Simulation summary

compound  case  theory  remark  soft-mode frequency (E ∥ a) [cm-1]  ω<sub>soft</sub> (E ∥ b) [cm-1]  c-axis soft-mode frequency [cm-1]  fractional soft-mode contribution to ε<sub>ion</sub> along a  soft-mode share of the b-axis lattice permittivity  fraction of the c-axis ionic permittivity due to the soft mode
coherent, periodic (111) multilayer of perovskite-phase SrTiO<sub>3</sub> and LaAlO<sub>3</sub>  2/2 cation-layer repeat, stress σ = 0, SG P1, axes a<sub>pc</sub> ≤ b<sub>pc</sub> ≤ c<sub>pc</sub>  DFT (PBEsol)  the same calculation in r2SCAN+rVV10 missed its lab check; functionals give different space groups; the cell is polar, so this may be a frozen ferroelectric's response; omits the quantum motion that keeps real SrTiO3 non-polar  39  142  38  0.11  0.22  0.14
anatase-type TiO<sub>2</sub> containing 1 oxygen vacancy and 2 Ti-site Nd for every 12 formula units  lowest-energy configuration found, zero stress, space group P1, axes of the ideal anatase cell with a ≤ b  DFT (PBEsol)  the same calculation in r2SCAN+rVV10 missed its lab check; the anatase cell is partly reconstructed  58  260  271  0.08  0.14  0.15